Computed values

crystal; space group; theory; result; lab value
diaspore (AlO(OH)); Pnma; HSE06; calculated least direct gap 7.64 eV; -
monoclinic ordered Sn0.5Ge0.5F2; P21; r²SCAN+rVV10; calculated least direct gap 4.42 eV; -
B1 LiF; -; PBE0; "calculated least direct gap 12.29 eV; density 2.67 g/cm³"; band gap 13.6 eV (direct), density 2.638 g/cm³ (single crystal, 298 K)
K2Th2P3F; R3m; r²SCAN; calculated least direct gap 1.32 eV; -
Cs2TlSbI6; R-3; HSE06; calculated least direct gap 1.53 eV; -
monoclinic ZrCl4; P2/c; HSE06; calculated least direct gap 4.93 eV; -
rhombohedral YbMgS2; R-3m; HSE06; calculated least direct gap 1.87 eV; -
Mg2BiI; R-3m; HSE06; calculated least direct gap 1.39 eV; -
trigonal Ba2NI; P-3m1; r²SCAN+rVV10; calculated least direct gap 1.60 eV; -
monoclinic SnIrSe; P21/c; HSE06; calculated least direct gap 1.37 eV; -
Ba(ClO3)2·H2O; C2/c; HSE06; calculated least direct gap 7.13 eV; -
rhombohedral KH3Cl4; R3m; HSE06; calculated least direct gap 7.04 eV; -
triclinic NbS3; -; HSE06; calculated least direct gap 1.44 eV; NbS3 (type II, P21/m): band gap 0.38 eV (Peierls gap 2Δ of the charge-density-wave state)
Cs2B2S3O13; P21/c; r²SCAN+rVV10; calculated least direct gap 6.85 eV; -
calcite-type InBO3; -; HSE06; calculated least direct gap 5.19 eV; -
tetragonal B2SO6; I-42d; r²SCAN+rVV10; calculated least direct gap 7.24 eV; -